First-principles data

compound & system & theory & remark & X-ray absorption cross-section σ at O K-edge peak 1 of 2 [Mb] & oxygen K-edge photoabsorption cross section at peak 2 of 2 [Mb] \\
\hline
glassy InGaZnO$_4$ & O atom (neighbours Ga at 1.84 Å (which has 5 O), Ga at 1.85 Å (4 O), Zn at 1.91 Å (4 O)), defect-free, quenched sample 7, 1 eV broadening, energy scale calibrated to ZnO's measured peak & r2SCAN with a full core hole & not checked against measurements; a learned potential made the glass & 1.36 & 1.21 \\